| formula | symmetry | system | method | remark | result |
|---|---|---|---|---|---|
| Mg4BeSi5F30 | P-1, No. 2 | - | r²SCAN | - | crystal density 3.16 g/cc; cohesion energy 5.05 eV per atom |
| MgPdCu | P3m1, No. 156 | - | r²SCAN | - | net spin moment 0.0 μB/atom |
| Sc5C2 | P21/m | - | r²SCAN | - | crystal density 3.15 g/cc; energy relative to the most stable decomposition products 17 meV per atom; cohesion energy 5.53 eV per atom; electronic density of states at the Fermi level N(EF) 0.62 per eV per atom |
| NaCdAs | P4/nmm | (001) surface | r²SCAN | - | IP 2.8 eV |
| NbGe3 | I4/mmm, No. 139 | - | r²SCAN | - | crystal density 7.34 g/cc; energy relative to the most stable decomposition products 283 meV per atom; cohesion energy 4.48 eV per atom; electronic density of states at the Fermi level N(EF) 0.38 per eV per atom |
| Fe4CoAl5 | P4/m, No. 83 | (130) slab | r²SCAN | - | surface formation energy 2.1 J/m2 |
| SrZr3CS5 | Pnma, No. 62 | - | r²SCAN | - | formation energy per atom -1.7 eV per atom |
| CoInSn2 | Imma, No. 74 | - | r²SCAN | - | site magnetic moment (max.) 1.07 μB; magnetization 0.00 T; absolute value of the spin polarization at EF 0.00 %; energetic preference for ferromagnetism over the lowest-lying alternative ordering -14 meV per magnetic atom |
| FeSnAs | P-3m1 | - | r²SCAN+rVV10 | - | crystal density 7.02 g/cc; energy relative to the most stable decomposition products 35 meV per atom; cohesion energy 3.87 eV per atom; electronic density of states at the Fermi level N(EF) 0.42 per eV per atom |
| Ag2InGe | P2_1/m, No. 11 | - | r²SCAN | - | crystal density 8.26 g/cc; energy relative to the most stable decomposition products 29 meV per atom; cohesion energy 3.02 eV per atom; electronic density of states at the Fermi level N(EF) 0.21 per eV per atom |
| WC-type RuB | - | - | r²SCAN | - | formation energy per atom -0.4 eV per atom |
| Ba3WInP4 | I4/mcm, No. 140 | - | r²SCAN | - | net spin moment 0.1 μB/atom |
| CdAl2GeAs4 | I-42m, No. 121 | light: sun, lifetime: 1, gap: HSE06, bands: semilocal | HSE06, with r²SCAN's spin-orbit correction | - | calculated absorber band gap in the cell 1.67 eV |
| LaF | P-3, No. 147 | - | r²SCAN | the magnetic order is undecided | net spin moment 0.0 μB/atom |
| ZrTiVO6 | Pca2_1, No. 29 | - | r²SCAN | - | crystal density 5.11 g/cc; energy relative to the most stable decomposition products 11 meV per atom; cohesion energy 6.79 eV per atom |
| ZnSc2CrO6 | C2/c, No. 15 | - | r²SCAN+U | - | mean atomic volume 11 Å3/atom |